Calculated properties

According to RPBE ΔSCF on r²SCAN+rVV10 geometries, a surface Mo atom (bonded to 10 Mo, and to C of the adsorbate; level with the adsorbate-free surface's top heavy atom) beside intact adsorbed benzaldehyde on Mo(110) (clean surface) (surface coverage 0.89 nm⁻²) (remark: its lab check passed, but had no case like this) has a core-level Mo 3d5/2 binding energy (from the Fermi level, calibrated to one measured line) of 227.70 eV and a core-level Mo 3d5/2 binding-energy shift (relative to the substrate's own line) of -0.20 eV.